{"formula": "XeN2O4F2", "sg": "P-1", "xc": "SCAN+rVV10", "volume per atom [Å³/atom]": 14.8}
{"formula": "InCuGa2O4", "sg": "P-6m2", "xc": "DFT (LDA)", "volume per atom [Å³/atom]": 11.6}